Computed values

At the optPBE-vdW level, ZrHfNbN3 (space group P3m1) shows a density of states within about 0.2 eV of the Fermi energy of 0.358 states/eV per atom. According to r²SCAN+rVV10, Rh7Ga (space group Fm-3m) (remark: doubtful) has a density of states within about 0.2 eV of the Fermi energy of 1.028 states/eV per atom. According to LDA, Ba2PtCuN (space group P4/mmm) has a density of states within about 0.2 eV of the Fermi energy of 0.396 states/eV per atom. At the LDA level, ZrPtPdAu (space group Pmmm) shows a density of states within about 0.2 eV of the Fermi energy of 1.184 states/eV per atom and an average vF of 2.175 10⁵ m/s. At the HSE06 level, FeCoAl2 (space group Fm-3m) (at 10 GPa) shows a density of states within about 0.2 eV of the Fermi energy of 0.243 states/eV per atom and an average vF of 8.009 10⁵ m/s. At the HSE03+SOC level, TaV5Rh2 (space group P-4m2) shows a density of states within about 0.2 eV of the Fermi energy of 0.482 states/eV per atom. According to HSE06, Mg2PtAg (space group P4/mmm) has a density of states within about 0.2 eV of the Fermi energy of 0.285 states/eV per atom and an average vF of 10.17 10⁵ m/s. At the vdW-DF3-opt2 level, V3Te2 (space group I4/mmm) shows a density of states within about 0.2 eV of the Fermi energy of 0.788 states/eV per atom. At the mBEEF level, TiZnBi (space group I4/mmm) shows a density of states within about 0.2 eV of the Fermi energy of 0.568 states/eV per atom. According to WC, NiPdSn (space group I4/mmm) has a density of states within about 0.2 eV of the Fermi energy of 0.695 states/eV per atom. At the AM05 level, RbZn5 (space group P6/mmm) shows a density of states within about 0.2 eV of the Fermi energy of 0.418 states/eV per atom. At the WC level, YHf2Rh3 (space group P4/mmm) shows a density of states within about 0.2 eV of the Fermi energy of 0.812 states/eV per atom. According to LDA, Sc2TiN2 (space group R-3m) (on the lattice of Sc2ZrN2) has a density of states within about 0.2 eV of the Fermi energy of 0.526 states/eV per atom. At the rMS-RPBEl level, In3Al2NAs4 (space group Imm2) shows a density of states within about 0.2 eV of the Fermi energy of 0.020 states/eV per atom. According to LDA, cobalt distannide (space group I4/mcm) has a density of states within about 0.2 eV of the Fermi energy of 0.474 states/eV per atom. According to PBEsol, Ag8Al (space group I4/mmm) (+1.5% biaxial strain in the (110) plane) has a density of states within about 0.2 eV of the Fermi energy of 0.284 states/eV per atom, an energy difference ΔE with respect to the unstrained lattice of 2.465 meV atom⁻¹ and a ⟨σ∥⟩ (tension positive) of 1.544 GPa.